When RuO4 adsorbed on Cl(0.5 ML, fourfold hollow)/Cu(100) in a c(2×2) structure (A = 1.01 nm² per cell) is calculated with r²SCAN+rVV10 (remark: not checked against measurements), the adsorption energy for molecular (undissociated) adsorption, negative if favorable is -0.36 eV.
When MoO2Cl2 adsorbed on a full inhibitor layer of (dimethylamino)dimethyl(3,3,3-trifluoropropyl)silane (bound by SiMe2(C2H4CF3)(NMe2) + H* → SiC5H10F3* + C2H7N; 2.1 per nm²) on a-SiO2 (4.1 OH/nm²) (A = 1.45 nm² per cell) is calculated with rev-vdW-DF2//r²SCAN+rVV10 (remark: not checked against measurements; one patch of a glass that a learned potential made; the slab has a lower form), the adsorption energy for molecular (undissociated) adsorption, negative if favorable is -0.44 eV.
We ran rev-vdW-DF2//r²SCAN+rVV10 on (cyclopentadienyl)trimethoxohafnium adsorbed on a full inhibitor layer of (dimethylamino)trimethylsilane (bound by SiMe3(NMe2) + H* → SiC3H9* + C2H7N; 2.5 per nm²) on a-HfO2 (6.7 OH/nm²) (A = 1.19 nm² per cell) (remark: not checked against measurements; one patch of a glass that a learned potential made) and found that its adsorption energy for molecular (undissociated) adsorption, negative if favorable is -0.73 eV.
We ran r²SCAN+rVV10 on dicobalt hexacarbonyl tert-butylacetylene adsorbed on a full inhibitor layer of butanethiol (bound by BuSH → C4H9S* + ½ H2; 5.6 per nm²), less one molecule per cell, on pristine TiN(100) (A = 1.78 nm² per cell) (remark: not checked against measurements; its electronic state is in doubt; the reference layer relaxed to a lower form) and found that its adsorption energy for molecular (undissociated) adsorption, negative if favorable is -0.61 eV.